DFT results

With PBE+D3, we obtain for the (11-20) surface of CuAlNCl (P3m1) (9.7 Å film) a theoretical smallest direct gap of 1.612 eV.
With HSE06, we obtain for the (1 1 0) pyrite-type ZnSe2 surface (6.7 Å film) a theoretical smallest direct gap of 1.665 eV.
Experimentally, bulk WO3 (P21/c) has a smallest direct gap of 3.5 eV (direct optical gap, photoelectrochemical). Calculations on the (1 0 0) tetragonal WO3 surface (P4/ncc) (10.5 Å film) with PBEsol yield a theoretical smallest direct gap of 1.490 eV.
In the lab, ZrO2 (tetragonal, P42/nmc) shows a smallest direct gap of 5.87 eV (film, nanostructure, 5 nm layers in Al2O3 nanolaminate, Al2O3 absorption subtracted, optical transmission and reflection). With LAK, we obtain for the (100) surface of ZrO2 (P42/nmc) (9.0 Å film) a theoretical smallest direct gap of 3.623 eV.